{"compound": "bare α-Al2O3(0001)", "system": "one impact of a neutral 25 eV Ar atom, incident along the normal, aimed at a point 0.1 Å from the highest Al atom, on a line that passes 0.10 Å from Al at the top and 1.61 Å from O 0.1 Å below the top, slab at 0 K", "method": "r2SCAN molecular dynamics", "remark": "not checked against measurements; one trajectory, not a mean", "number of the slab's bonds left broken": 0.00}
{"compound": "a-In–Ga–Zn–O with cation ratio In:Ga:Zn = 2:3:1", "system": "11 O atoms (those within 4 Å of the defect) at interstitial H (charge -1; as H on metal; nearest metals Ga at 1.6 Å, In at 2.0 Å, Zn at 3.0 Å, Ga at 3.1 Å and In at 3.5 Å)", "method": "r²SCAN", "remark": "not checked against measurements; a learned potential made the glass; usually not the lowest form at this charge; includes a lasting rearrangement of the glass; without the cell's charged background, about 0.2 eV higher per unit of positive charge", "mean initial-state O 1s binding-energy shift (relative to the same atoms without the defect) [eV]": -0.02}